DFT results

| compound | space group | system | functional | remark | net moment [μB/atom] | expt. |
|---|---|---|---|---|---|---|
| TiAu | Pm-3m, #221 | using the TiPd cell parameters | LDA | - | 0.00 | - |
| VSe2 | Pa-3, #205 | - | LDA | doubtful | 0.92 | - |
| Li3Fe4NbO8 | C2/m, #12 | - | r2SCAN | - | 0.00 | - |
| MnCoNi2 | Pmmm, #47 | - | r2SCAN | not the ground state | 1.69 | - |
| MnFePtPd9 | P3m1, #156 | - | optB88-vdW | - | 0.83 | - |
| CaMgCr4O8 | Pmmn, #59 | - | r2SCAN | - | 0.00 | - |
| TiFeTe4 | P2/m, #10 | - | r²SCAN+rVV10 | - | 0.00 | - |
| Cr5Se8 | P-3m1 | at 2 GPa | LDA | - | 1.03 | - |
| Ru2FeNi | C2/m | +2.4% biaxial strain in the (001) plane | PBE | - | 0.57 | - |
| NdZnSbO | P4/nmm, #129 | - | LDA | - | 0.78 | - |
| VTaSe4 | Cmmm, #65 | uniaxial strain ε = -1.5% along [001] | PBE | - | 0.29 | - |
| Mn2STe | Cm | - | LDA | - | 0.00 | - |
| P2V2O7 | P21/c, #14 | - | r2SCAN | - | 0.00 | - |
| infinite-layer SrFeO2 | - | - | PBEsol | - | 0.80 | - |
| PbSrFeBiO6 | F-43m, #216 | - | r2SCAN | not the ground state | 0.49 | - |
| TlNi3F7 | Imma | - | r2SCAN | - | 0.00 | - |
| Fe4Ni | I4/mmm, #139 | - | r2SCAN | - | 2.32 | Fe0.8Ni0.2 (alloy): saturation moment per atom 2.22 μB |
| Sr2Mn2O5 | Pbam, #55 | biaxial ε∥ = +1.5%, (010) plane | PBE+U | not the ground state | 0.89 | - |
| LiCoF4 | P21/c, #14 | - | PBE | - | 0.00 | - |
| CrTiCN | Pmmm, #47 | strained +3% in shear between [010] and [001] | PBEsol | - | 0.00 | - |
| ScSb2CoO6 | C2/c, #15 | - | PBE+U | - | 0.00 | - |
| KEuAg2As2 | P-3m1, #164 | - | r2SCAN | - | 1.05 | - |
| Co8SiN | P-42m, #111 | - | PBEsol | doubtful | 0.76 | - |
| fcc Ni | - | - | PBEsol | - | 0.65 | saturation moment per atom 0.6 μB (fcc) |